First-principles data

Compound; Symmetry; Case; Functional; Nearest-neighbour distance d_NN of Co (neighbour: Te), charge 0 [Å]; off-centre displacement of the Co atom at charge 0 [Å]; Nearest-neighbour distance d_NN of Co (neighbour: Te), charge -1 [Å]; off-centre displacement of the Co atom at charge -1 [Å]
zinc-blende cadmium(II) telluride; F4̄3m; cobalt replacing cadmium (CoCd); r2SCAN+rVV10; 2.62; 0.06; 2.58; 0.08